First-principles data

Mn2Pd3Ag3 (I4mm), -1.5% uniaxial strain along [001] by GGA-PBE -> lattice constant a 4.021 Å, lattice constant c 15.86 Å, density 9.748 g/cm³, mean distance to the nearest neighbour 2.767 Å, shortest distance from Mn to its first shell of neighbours 2.712 Å, longest distance from Mn to its first shell of neighbours 2.958 Å
BaAl2SnO6 (I-42m) by GGA-PBEsol -> formation energy -2.5 eV per atom
Na2AgAl3O6 (C2/m), C2/m order with 56% unlike pairs by r2SCANh -> calculated band gap 3.8 eV
TiVRe (Imma) by GGA-PBE (remark: doubtful: it includes the strain energy of another functional's geometry) -> formation energy -0.3 eV per atom